DFT results

With r2SCAN+rVV10, we obtain for a single Na atom on free-standing graphene with a divacancy co-doped by N and O alternating over its 4 rim sites (transition state for permeation through the layer) a minimum Na–C distance of 2.61 Å and a deformation energy of the sheet of 0.59 eV.